First-principles data

formula & symmetry & case & functional & wavenumber below which modes carry 50% of the heat in a polycrystal with 100 nm grains [cm^-1] & wavenumber below which modes carry 90% of the heat in a polycrystal with 100 nm grains [cm^-1] \\
\hline
BaSr$_{3}$Ge$_{2}$ & #26 & at 600 kelvin & r²SCAN & 36 & 110 \\